Calculated properties

1. Ti3Zn2Al (space group P4/mmm): GGA-PBEsol resistivity at 300 K 27.0 μΩ cm
2. Y2AgGe (space group Amm2): MACE-MPA-0 (machine-learned potential) shear modulus (Hill average) 28.43 GPa, Young's modulus (Hill average) 74.05 GPa, Poisson's ratio (Hill average) 0.302, longitudinal speed of sound in a polycrystal 4.054 km/s, transverse speed of sound in a polycrystal 2.158 km/s, elastic Debye temperature 247.6 K
3. C38-type MnAlGe, -1% uniaxial strain along [001]: SevenNet-0 (machine-learned potential) energy relative to the unstrained cell 0.569 meV/atom, uniaxial stress, positive in tension -1.193 GPa
4. ZnIn2S2Se2 (space group P1): HSE longest distance from Se to its first shell of neighbours 2.596 Å